At the SCAN+rVV10 level, Hf6PtSe2(10-10) surface (P-62m) (12.8 Å film) shows a calculated bandgap energy of 0.00 eV. At the HSE12 level, an ultrathin sheet of ordered Hf0.5Ti0.5Se2 (C2/m) (2 layers) (remark: doubtful: the run may have ended in a false, metastable or unconverged electronic or spin state) shows a calculated bandgap energy of 1.00 eV. At the DFT-LDA level, CuSn2As3(010) surface (Cc) (6.2 Å film) shows a calculated bandgap energy of 0.00 eV. At the HISS level, Ir5RhAl6 (Cmmm) shows a calculated bandgap energy of 0.00 eV. According to HSE06 hybrid DFT, the (110) surface of Fr2NaInF6 (Fm-3m) (12.7 Å film) has a calculated bandgap energy of 6.79 eV. At the OFR2 level, PtI3 (P321) shows a calculated bandgap energy of 0.00 eV. According to r2SCAN meta-GGA, Mg4CuZn(100) surface (I422) (16.4 Å film) has a calculated bandgap energy of 0.00 eV. According to HSEsol, Mg3Hf2TiN6(100) surface (C2/m) (13.2 Å film) has a calculated bandgap energy of 1.99 eV.